Task: estimate the DFT (r2SCAN) result for an unsupported (111) film with a thickness of 0.67 nm, made of Ir (space group Fm3̄m, cubic) (3 atomic layers, with 7.8 H atoms/nm² adsorbed in an ordered layer on the top face).
Answer: H height above the topmost atom of the film 1.59 angstrom and shortest H–Ir adsorbate–substrate distance 1.59 angstrom